When VAgTe2 (space group R-3m) is calculated with DFT-LDA (remark: not the ground state; doubtful: it includes the strain energy of another functional's geometry), the ΔE_f is -0.03 eV atom⁻¹.

When Ni6PtPd (space group Pmm2) is calculated with PET-OMat-S (machine-learned potential), the ΔE_f is 0.00 eV atom⁻¹.

When AlB5N6 (space group P-6m2) is calculated with DFT-LDA (remark: doubtful: it includes the strain energy of another functional's geometry), the ΔE_f is -1.03 eV atom⁻¹.

When B7P3Sb4 (space group R3m) is calculated with GGA-PBEsol, the ΔE_f is 0.18 eV atom⁻¹.

We ran DFT-LDA on Mo3ReS8 (space group Imm2) and found that its ΔE_f is -1.03 eV atom⁻¹.

We ran r²SCAN on GeSiO4 (space group C2) (remark: doubtful: it includes the strain energy of another functional's geometry) and found that its ΔE_f is -2.36 eV atom⁻¹.

We ran GGA-PBE on Ru4YLaAs4 (space group C2/m) and found that its ΔE_f is -0.72 eV atom⁻¹.

When SnSi6C7 (space group R3m) is calculated with DFT-LDA (remark: doubtful: it includes the strain energy of another functional's geometry), the ΔE_f is -0.03 eV atom⁻¹.

We ran AM05 on PdPtSi (space group Pm) (remark: doubtful: it includes the strain energy of another functional's geometry) and found that its ΔE_f is -0.74 eV atom⁻¹.

When Hf2ZrGeO8 (space group Pmm2) is calculated with GGA-PBE, the ΔE_f is -2.89 eV atom⁻¹.

We ran PET-OMat-S (machine-learned potential) on Zr2S2SeTe (space group Pm) (remark: doubtful: it includes the strain energy of another functional's geometry) and found that its ΔE_f is -1.16 eV atom⁻¹.

We ran rev-vdW-DF2 on AgGaSSe (space group R3m) and found that its ΔE_f is -0.13 eV atom⁻¹.

When titania (TiO2) (space group P3_121) is calculated with GGA-PBEsol, the ΔE_f is -3.03 eV atom⁻¹. Measurements on TiO2 (phase not stated) find a formation enthalpy of -3.264 eV/atom (298 K).

When Nb2SrLiO6 (space group Cmmm) is calculated with r²SCAN, the ΔE_f is -2.95 eV atom⁻¹.

We ran GGA-PBE on PbZrCa2O6 (space group P4/mmm) and found that its ΔE_f is -2.30 eV atom⁻¹.

When cesium tetrachloroplatinate (Cs2PtCl4) (space group P4/mmm) is calculated with GGA-PBEsol, the ΔE_f is -1.43 eV atom⁻¹.